Computed values

Q: What does r2SCAN meta-GGA give for an Cr atom inserted into amorphous Si3N4 (charge state +2, averaged over the lowest-energy site in each cell) (remark: this method missed its lab check; a learned potential made the glass; the guest binds to a flaw of the glass in some cells)?
A: The d_min(Cr–X), X = any neighbouring atom is 1.98 Å.